formula	case	functional	remark	result
an O vacancy with added 2 F near the interface of HfO2 on Ge(001)	0.4 Å into the amorphous HfO2 from interface 1, the upper (001) face of Ge against HfO2	TASK	one site in one model; includes a wider rearrangement of the stack; the same calculation in HSE06 missed its lab check	Et − Ev (0/-2), Ge 0.72 eV
interstitial H in the GeO2/Ge(110) interface region	2.4 Å into Ge, measured from interface 2, 2 Ge bonds (q = +1), 1 Ge bonds (q = -1)	DFT-HSE06	one site in one model; a metastable level; this method missed its lab check	Et − Ev (0/-1), Ge 0.11 eV; E_CBM(Ge) − ε(0/-1) 0.55 eV; (0/-1) charge transition level above the VBM of amorphous GeO2 3.52 eV; thermodynamic transition level (0/-1), energy below the conduction band minimum of amorphous GeO2 1.67 eV